* amorphous In-Ga oxide (In:Ga = 1:2), In atom (bonded to 6 O; 2.47 Å from the defect) at interstitial H (charge -1; as a hydroxyl; nearest metals In at 2.5 Å, In at 2.5 Å, In at 2.5 Å, Ga at 2.9 Å and Ga at 3.1 Å): r2SCAN (remark: not checked against measurements; a learned potential made the glass; metals trap two of the electrons, and in HSE06 such forms are almost never as stable as charge +1; includes a lasting rearrangement of the glass; without the cell's charged background, about 0.2 eV higher per unit of positive charge; with the core hole its sign may differ) initial-state In 1s binding energy relative to the average for indium in the defect-free film -0.01 eV, In 1s binding energy shift without final-state effects, relative to the same atom in the absence of the defect -0.01 eV
* 4H-silicon carbide, Ti_Si-Cl_C associate, 4H polytype, charge +1, spin 1, on the quasi-cubic site of C and the quasi-cubic site of Si, about Cs symmetry, nucleus: Si with 4 C at 1.89 to 1.90 Å and 1 Si at 2.62 Å, 5.75 Å from the atom with the most spin, mean of 2 alike: PBEsol on HSE06 geometries (remark: the ground state is unsure) net spin within the atom's Voronoi cell 0.056 electrons
* SiCl2 adsorbed on Si-terminated Mo3Si(110) precovered with 14.8 Si per nm², 1.35 nm² cell: rev-vdW-DF2 (remark: an adsorbed state may be short-lived; the layer has a lower arrangement that the search missed) shortest Si(adsorbate)–Si(surface) bond length 2.38 Å, longest Cl–Si bond in the adsorbed species 2.12 Å
* Co (space group P63/mmc), interstitial S, ferromagnetic, under 1 bar of S2, if no compound forms: PBEsol on rescaled RPBE geometries (remark: not checked against measurements) log10 of the sulfur solubility (atoms per host atom) at 100 °C -25.5, log10 of the sulfur solubility (atoms per host atom) at 400 °C -16.1, log10 of the sulfur solubility (atoms per host atom) at 800 °C -11.7
* isolated Ga adatom on Cl-passivated Si(111) with one Cl per top-layer Si atom: transition-state theory on rev-vdW-DF2 with r2SCAN+rVV10's prefactor (remark: the same calculation in r2SCAN+rVV10 missed its lab check on barriers; only a scale, as the barrier is under 3 kT) k_hop per path along the easiest direction (T = 400 °C) 1.7e+11 s⁻¹
* gallium phosphide, V_P-Cd_Ga associate, charge +1, spin 1/2, about Cs symmetry, nucleus: Ga with 3 P at 2.32 Å, with the most spin, mean of 2 alike: HSE06 (remark: this charge is never the stable one; the isotropic part lacks core polarization) isotropic hf interaction constant a of ⁶⁹Ga 86.9 MHz, anisotropic part (A∥ − a_iso)/2 of the ⁶⁹Ga hyperfine interaction 33.3 MHz
* Al2O3/GaN(0001), N vacancy (charge +3; 0.9 Å into the GaN from the interface at the N face (000-1) of GaN; nearest its centre are Ga at 2.4 Å, Ga at 2.4 Å and Ga at 2.5 Å) in a stack: PBEsol on HSE06 geometries (remark: atoms' shifts narrowly missed their lab check; one small model of the interface; the glass has partly ordered) mean defect-induced chemical shift of the nitrogen 1s binding energy (initial state, 3 atoms, lower-valued of 2 environments at 3.2 Å from the defect centre) 1.29 eV, initial-state ΔBE(N 1s) due to the defect (avg. of 4 atoms, higher ΔBE of 2 site types 3.2 Å from defect center) 1.38 eV, defect-induced ΔEB(N 1s) (initial state, averaged over 2 atoms 3.3 Å from the defect center) 1.35 eV, defect-induced Ga 2p core-level binding-energy shift without final-state effects, for an individual atom 3.3 Å from the defect centre 1.21 eV
* amorphous W60B15N25, melt-quenched: PBEsol (remark: some light atoms bonded to each other; a learned potential made the glass) density of states at the Fermi energy N(EF) 0.46 states/(eV atom)
* decomposition of Co(CH2CHCH2)(CO)3* to Co(CH2CHCH)(CO)3* + H* on Co/Si-terminated CoSi(100) preloaded with 15.4 H/nm², supercell area of 1.56 nm²: RPBE//rev-vdW-DF2 (remark: an adsorbed state may be short-lived; the reactant is unbound in this method, so this means little) transition-state energy relative to the adsorbed reactant 0.72 eV
* amorphous In-Ga-Zn oxide (In:Ga:Zn = 1:1:2), O atom (neighbours Zn at 1.87 Å (which has 3 O), Zn at 1.96 Å (4 O), Zn at 1.97 Å (5 O), In at 2.26 Å (5 O); 2.96 Å from the defect) at an O vacancy (charge +2; the missing O was bonded to 1 Ga and 2 Zn; nearest metals Zn at 2.4 Å, Zn at 2.5 Å, Ga at 3.0 Å, Zn at 3.1 Å and Ga at 3.3 Å): r2SCAN (remark: such values missed their lab check; a learned potential made the glass) ¹⁷O quadrupolar coupling constant C_Q 2.41 MHz, quadrupolar asymmetry parameter ηQ 0.58
* a-InGaZnO4 (cooling rate 3 K/ps), O atom (bonded to 1 In, 1 Ga and 2 Zn; 2.68 Å from the defect) at an O vacancy holding one H (charge -1; as H on metal; the missing O was bonded to 3 Ga; nearest metals Ga at 1.7 Å, Ga at 2.0 Å, Ga at 2.2 Å, Ga at 3.0 Å and Zn at 3.3 Å): r2SCAN (remark: not checked against measurements; a learned potential made the glass; metals trap two of the electrons, and in HSE06 such forms are almost never as stable as charge +1; without the cell's charged background, about 0.2 eV higher per unit of positive charge; with the core hole its sign may differ) initial-state O 1s binding energy relative to the average for oxygen in the defect-free film 0.17 eV, O 1s binding energy shift without final-state effects, relative to the same atom in the absence of the defect 0.01 eV
* α-cristobalite SiO2(101) with 4.9 single silanols per nm², band of the bend of OH bonded to Si (mixed with the Si-O stretch of OH bonded to Si; motion of the slab's own bonds; 2 modes per cell) at the reacting site before the step O-H* + Mo(NtBu)2(NMe2)2 → O-Mo(NtBu)2(NMe2)* + HNMe2, 1.6 nm² cell: rev-vdW-DF2 (remark: not checked against measurements) out-of-plane IR intensity per cell 15 km/mol
* intermediate in the aqueous oxidation of the Si-P bond of SiH2(OH)-PH2 (a cluster model of phosphorus-doped silicon) by H2O2 with F⁻, 3 further explicit waters, etchant at 1 mol/L, its parts already together, multistep oxidation; at this point: adduct: ωB97M-V/SMD//B3LYP-D4 WBI of the Si–P bond to the leaving group 0.90, IAO partial charge of the central Si 1.03 e, intrinsic atomic orbital (IAO) charge of the departing phosphorus -0.22 e
* monoclinic HfO2 (space group P21/c), C on O's site next to Ta on Hf's site, charge +2, spin 1/2, on the O site with 3 Hf at a mean 2.08 Å, about C1 symmetry, nucleus: O with 1 Ta at 2.01 Å and 2 Hf at 2.11 to 2.20 Å, 2.6 Å from the atom with the most spin: HSE06 smallest-magnitude principal value of the ¹⁷O hyperfine tensor -5.08 MHz, oxygen-17 hyperfine interaction tensor eigenvalue with the middle absolute value -5.39 MHz, ¹⁷O A-tensor eigenvalue of largest magnitude -31.3 MHz, core correction A1c to the ¹⁷O Fermi-contact hyperfine coupling 7.04 MHz
* aluminum nitride, H_i-Zr_Al associate, charge +1, spin 1/2, about Cs symmetry, nucleus: N with 3 Al at 1.90 to 1.92 Å and 1 Zr at 2.09 Å, 2.19 Å from the atom with the most spin: HSE06 (remark: this charge is never the stable one) smallest-magnitude principal value of the ¹⁴N hyperfine tensor 3.64 MHz, ¹⁴N A-tensor eigenvalue of intermediate magnitude 3.66 MHz, largest-magnitude principal value of the ¹⁴N hyperfine tensor 12.6 MHz, core polarisation term of the ¹⁴N isotropic HFCC -2.65 MHz
* a single Ru adatom on two layers of pseudomorphic Cu on Rh(111): transition-state theory on r2SCAN+rVV10 (remark: not checked against measurements; the program warned about an electronic state; the slab's magnetism may be an artefact; the added element's arrangement is assumed; the prefactor is assumed, and may be tenfold off) single-path rate of place exchange between adatom and surface atom at 25 °C 850000 s⁻¹, single-path rate of place exchange between adatom and surface atom at 100 °C 2.6e+07 s⁻¹, single-path rate of place exchange between adatom and surface atom at 250 °C 1.3e+09 s⁻¹, single-path rate of place exchange between adatom and surface atom at 400 °C 1.3e+10 s⁻¹
* layered hexagonal Zn0.67Mg0.33O doped with 4.17 cat% Sr, held flat, unstressed, disorder represented by a single Zn30Mg16Sr2O48 quasirandom cell: LDA (remark: not checked against measurements) total energy relative to the wurtzite structure 60.0 meV per formula unit
* polar o-Hf0.5Zr0.5O2 co-doped on the cation sublattice with Al (6.25%) and Ta (6.25%), (001) film under -2% biaxial strain, one quasirandom Hf14Zr14Al2Ta2O64 supercell, lowest of the unconstrained polarization-reversal paths found, 32 f.u. reversed: HSE06 on r2SCAN+rVV10 geometries (remark: not checked against measurements; the path passes a structure below both polar states) switching barrier Eb 39.3 meV per formula unit
* amorphous Ga-Zn-O with Ga:Zn = 5:1, Ga atom (bonded to 5 O; 2.85 Å from the defect) at interstitial H (charge +1; as a hydroxyl; nearest metals Ga at 2.4 Å, Ga at 2.5 Å, Ga at 2.9 Å, Ga at 3.1 Å and Zn at 3.3 Å): LAK on r2SCAN geometries (remark: such values missed their lab check; a learned potential made the glass) C_Q(⁷¹Ga) 23.3 MHz
* amorphous Ga2O3, O atom (bonded to 3 Ga at 1.88 to 1.96 Å), defect-free, quenched sample 8: r2SCAN (remark: such values missed their lab check; a learned potential made the glass) ¹⁷O quadrupolar coupling constant C_Q 3.24 MHz, quadrupolar asymmetry parameter ηQ 0.38
* bare α-Al2O3(1-102), N atom (bonded to 2 H and C, and to Al of the surface; donating an H bond to O) of intact adsorbed aniline, coverage 0.82 per nm²: r2SCAN ΔSCF on r2SCAN+rVV10 geometries (remark: not checked against measurements) N 1s binding energy shift relative to N bonded to 2 H and C in gas-phase aniline 0.56 eV, initial-state part of the N 1s shift (relative to N bonded to 2 H and C in gaseous aniline) 1.66 eV, final-state (screening) part of the N 1s shift (relative to N bonded to 2 H and C in gaseous aniline) -1.10 eV
* zinc-blende SiGe (space group F-43m), B on Ge's site next to a vacancy of Si, an ordered alloy, charge 0, C3v symmetry, local vibrational mode: the highest of 3, 2-fold degenerate: RPBE at r2SCAN's lattice (remark: may depend on the cell's size and k-points) ω_harm 693 cm^-1
* gallium nitride, Mn_Ga, charge +1, spin 3/2, about Cs symmetry, nucleus: N with 1 Mn at 1.88 Å and 3 Ga at 2.00 to 2.01 Å, 1.88 Å from the atom with the most spin: r2SCAN on HSE06 geometries (remark: in a test radical the isotropic part was over 25% off the all-electron value) a_iso(¹⁴N) -2.13 MHz, dipolar hyperfine coupling T of ¹⁴N (A∥ = A_iso + 2T) -1.74 MHz
* ordered Hf0.5Zr0.5O2 (space group Pc, No. 7), Sb_Hf, net spin moment: 0 μB for charge -3, 1 μB for charge -4, metastable defect configuration for charge -4: r2SCAN (remark: one charge is never the lowest (negative U); the same atoms are lower as another defect; one charge would lose its carrier to a band; such barriers missed their lab check, and real ones can be far lower) electron capture barrier Eb (classical, CCD, initial charge state q = -3) 0.50 eV
* Si–Ge bond oxidation in Si(GeH3)(OH)2-GeH3 (SiGe cluster model) by aqueous H2O2, explicit solvation by 6 extra waters, 1 molar etchant, oxidation in more than one elementary step: LC-ωPBE-D3(BJ)/SMD//B3LYP-D4 (remark: this method missed its lab check; ωB97M-V's barriers for Ge and SiGe are far above those from measured etch rates) Gibbs free energy barrier at 25 °C (largest rise from the reactants or any preceding minimum) 101.4 kJ mol⁻¹, lg(k/s⁻¹) per bond from Eyring theory at 25 °C and c(etchant) = 1 mol/L -5.0
* beta-Si3N4 (space group P63/m), Al on Si's site next to Ti on Si's site, charge 0, spin 1/2, about C1 symmetry, nucleus: N with 3 Si at 1.74 to 1.76 Å, 2.86 Å from the atom with the most spin: r2SCAN on HSE06 geometries (remark: in a test radical the isotropic part was over 25% off the all-electron value) a_iso(¹⁴N) 7.41 MHz, dipolar hyperfine coupling T of ¹⁴N (A∥ = A_iso + 2T) 5.65 MHz
* β-ZrF4(100) + 1 ZrF4 unit, reaction Zr* + 4 F* + 3 H2(g) → ZrH3F(g) + 3 HF(g) at the added Zr atom (originally bonded to 6 F), 1.54 nm² supercell: rev-vdW-DF2//r2SCAN+rVV10 (remark: r2SCAN+rVV10 missed its lab check on which materials etch) overall reaction energy per atom removed 8.34 eV
* shorted MIM capacitor with a wurtzite Al0.67Sc0.33N(0001) dielectric and Pt(111) electrodes, 8 cation planes thick, ordered alloy with zigzag chains of the rarer cation, fcc Pt strained to fit the film, single domain, with 1/3 F added for each outermost cation at its top interface, at the top electrode: PBEsol on r2SCAN+rVV10 geometries (remark: the same calculation in r2SCAN+rVV10 missed its lab check; an interface reacted; includes any change in the interface's bonding) electron barrier with polarization pointing away from the electrode minus that with it pointing toward the electrode 1.03 eV
* Os segregant at the coincidence interface between Cu(111) and β-Si3N4(0001), one solute atom per 0.50 nm², with Si3N4 strained -0.3% and -0.3% to fit a 9:1 surface-cell match at 0° rotation: PBEsol (remark: the same calculation in r2SCAN missed its lab check; an idealized interface, with no sites tried inside the Si3N4; the conductor would break within itself first; the fracture surfaces are metastable; includes a transfer of charge that parted faces wouldn't have) Rice-Wang change in cleavage work per impurity atom (negative when embrittling), impurity left on the Si3N4 side of the cleaved interface 1.47 eV
* amorphous In-Zn-O with In:Zn = 1:2, In atom (with a share of the trapped electrons; neighbours O at 2.09, 2.19, 2.23 and 2.26 Å; nearest metal Zn at 2.94 Å; 1.9 Å from the defect) at an O vacancy (charge 0; the missing O was bonded to 1 In and 2 Zn; nearest metals Zn at 1.6 Å, Zn at 1.6 Å, In at 1.9 Å, Zn at 3.3 Å and Zn at 3.4 Å): LAK on r2SCAN geometries (remark: such values missed their lab check, which had only other elements; a learned potential made the glass) ¹¹⁵In nuclear quadrupole coupling constant (C_Q) 322 MHz, quadrupolar asymmetry parameter ηQ 0.17
* amorphous In-Ga-O with In:Ga = 2:1, In atom (bonded to 6 O at 2.09 to 2.48 Å), no defects, quench #8: r2SCAN (remark: such values missed their lab check, which had only other elements; a learned potential made the glass) ¹¹⁵In nuclear quadrupole coupling constant (C_Q) 257 MHz, quadrupolar asymmetry parameter ηQ 0.75
* interstitial Zn in amorphous HfO2, electron chemical potential at midgap: HSE06 on r2SCAN geometries (remark: not checked against measurements; a learned potential made the glass) lowest-energy charge state 2 e